formula; space group; system; theory; remark; result
SrIrIn4; Pmma; r2SCAN-optimized geometry with lattice parameters b < c < a; r²SCAN; -; "ρ₀λ product along a (constant mean free path approximation) 36.8 ×10⁻¹⁶ Ω m²; b-axis ρ₀λ figure of merit in the constant-mean-free-path approximation 21.3 ×10⁻¹⁶ Ω m²; (ρ₀λ)_c, constant mean free path 40.0 ×10⁻¹⁶ Ω m²; ρ·λ (constant-MFP model, with ρ taken as 3/Tr σ) 30.3 ×10⁻¹⁶ Ω m²"
TaSe3 (tantalum triselenide); P21/m; structure optimized with r2SCAN, axes chosen so that c > a > b; r²SCAN; without dispersion, so weakly bound layers or chains may lie too far apart; ρ·λ (constant-MFP model, with ρ taken as 3/Tr σ) 142 ×10⁻¹⁶ Ω m²
B2 TiOs; Pm-3m; r2SCAN structure; r2SCAN with spin–orbit coupling; -; ρ₀ × λ, isotropic constant electron mean free path 24.0 ×10⁻¹⁶ Ω m²
LuOsB2; Pnma; structure optimized with r2SCAN, axes chosen so that c > a > b; r2SCAN with spin–orbit coupling; -; "ρ₀λ product along a (constant mean free path approximation) 44.2 ×10⁻¹⁶ Ω m²; b-axis ρ₀λ figure of merit in the constant-mean-free-path approximation 43.9 ×10⁻¹⁶ Ω m²; (ρ₀λ)_c, constant mean free path 45.5 ×10⁻¹⁶ Ω m²; ρ·λ (constant-MFP model, with ρ taken as 3/Tr σ) 44.5 ×10⁻¹⁶ Ω m²"
LaPd2In; P63/mmc; relaxed using the r2SCAN functional; GGA-PBEsol; -; "ρ₀λ product along a (constant mean free path approximation) 12.0 ×10⁻¹⁶ Ω m²; (ρ₀λ)_c, constant mean free path 23.4 ×10⁻¹⁶ Ω m²; ρ·λ (constant-MFP model, with ρ taken as 3/Tr σ) 14.3 ×10⁻¹⁶ Ω m²"
rock-salt titanium nitride; Fm-3m; -; RPBE; not checked against measurements; ρ₀ × λ, isotropic constant electron mean free path 6.13 ×10⁻¹⁶ Ω m²
D022 NbGa3; -; relaxed using the r2SCAN functional; HSE; -; "ρ₀λ product along a (constant mean free path approximation) 66.9 ×10⁻¹⁶ Ω m²; (ρ₀λ)_c, constant mean free path 58.4 ×10⁻¹⁶ Ω m²; ρ·λ (constant-MFP model, with ρ taken as 3/Tr σ) 63.8 ×10⁻¹⁶ Ω m²"
Nb; Im-3m; r2SCAN structure; LAK; -; ρ₀ × λ, isotropic constant electron mean free path 4.02 ×10⁻¹⁶ Ω m²
ZrSiTe (zirconium silicon telluride); P4/nmm; relaxed using the r2SCAN functional; HSE; without dispersion, so weakly bound layers or chains may lie too far apart; "ρ₀λ product along a (constant mean free path approximation) 20.8 ×10⁻¹⁶ Ω m²; (ρ₀λ)_c, constant mean free path 188 ×10⁻¹⁶ Ω m²; ρ·λ (constant-MFP model, with ρ taken as 3/Tr σ) 29.6 ×10⁻¹⁶ Ω m²"
YZn3; Pnma; structure optimized with r2SCAN, axes chosen so that c > a > b; LAK; -; "ρ₀λ product along a (constant mean free path approximation) 16.2 ×10⁻¹⁶ Ω m²; b-axis ρ₀λ figure of merit in the constant-mean-free-path approximation 14.3 ×10⁻¹⁶ Ω m²; (ρ₀λ)_c, constant mean free path 24.8 ×10⁻¹⁶ Ω m²; ρ·λ (constant-MFP model, with ρ taken as 3/Tr σ) 17.4 ×10⁻¹⁶ Ω m²"
Zr2NiP; P21/m; structure optimized with r2SCAN, axes chosen so that c > a > b; LAK; -; ρ·λ (constant-MFP model, with ρ taken as 3/Tr σ) 19.1 ×10⁻¹⁶ Ω m²
LaAl; Cmcm; r²SCAN geometry, cell setting with c < b < a; r2SCAN with spin–orbit coupling; -; "ρ₀λ product along a (constant mean free path approximation) 56.0 ×10⁻¹⁶ Ω m²; b-axis ρ₀λ figure of merit in the constant-mean-free-path approximation 37.0 ×10⁻¹⁶ Ω m²; (ρ₀λ)_c, constant mean free path 26.2 ×10⁻¹⁶ Ω m²; ρ·λ (constant-MFP model, with ρ taken as 3/Tr σ) 36.1 ×10⁻¹⁶ Ω m²"